GGA-PBE run on NiZnSn2 (P-3m1), (10-10) surface, 14.7 Å film finished: calculated band gap = 0.0 eV
r²SCAN+D4 run on Bi₂Sb₂Se₃Te₃ (Cm) (remark: doubtful: it includes the strain energy of another functional's geometry) finished: enthalpy of formation = -0.3 eV/atom